Simulation summary

Calculations on Sn2AsBr (Pmn21, #31) with rev-vdW-DF2 yield a bulk modulus of 22 GPa.

Calculations on a neutral missing Ru atom (v_Ru) in RuNiAl2 (P4/mmm, #123) (pure-element reservoirs, 32-atom supercell) with MACE-MPA-0 (machine-learned potential) yield a formation energy E_f of 1.85 eV.

Calculations on Co5Cu (Cm, #8) with EAM (force field) yield a G_VRH of 65.33 GPa, a Hill-averaged Young's modulus of 174.6 GPa, a Hill-averaged Poisson ratio of 0.336, an aggregate compressional wave velocity V_P of 5.472 km/s, a S-wave velocity of the polycrystalline material of 2.721 km/s and a Debye temperature Θ_D from the average sound velocity of 405.9 K.

Calculations on MgSiO3 (C2/m, #12) with MACE-MPA-0 (machine-learned potential) yield a bulk modulus of 170 GPa. Experiment gives MgSiO3 (perovskite, Pnma) a bulk modulus of 247 GPa.

Calculations on CoNiBr4 (C2/m, #12) with GGA-PBE yield a total magnetic moment per atom of 0.83 μ_B/atom.

Calculations on InGa3Al2P6 (P1, #1) with PET-OMAD-S (machine-learned potential) yield a bulk modulus of 77 GPa.

With optB86b-vdW, we obtain for Bi substituting for Ti in ZrTiS4 (Pmmn) (1 in 4) a calculated energy gap between occupied and unoccupied states of 0.000 eV.

Calculations on a neutral missing O atom (v_O) (next to 2 Nb) in Pb2TiNbO6 (P4/mmm, #123) (simulation box of 30 atoms) with GGA-PBEsol yield a DOS within ~0.4 eV of E_F of 0.289 states/eV per atom.

With GGA-PBEsol, we obtain for a 2D sheet of B2CSe a hole effective mass m_h* harmonically averaged over directions of 0.249 m_0.

Calculations on In2CO (P3m1, #156) with PW91 (remark: doubtful: it includes the strain energy of another functional's geometry) yield an enthalpy of formation of -0.10 eV atom⁻¹.

Calculations on Ru2Ni2SnGeSi2 (Pm, #6) with GGA-PBEsol yield a calculated bandgap of 0.00 eV.

Calculations on an Au substitutional on Cu (Au_Cu) in CuZnS2 (P3m1, #156) (+2% biaxial strain in the (0001) plane, 1/9 doping) with r2SCAN+SOC (remark: doubtful: it includes the strain energy of another functional's geometry) yield a substitution energy E_sub of 0.83 eV.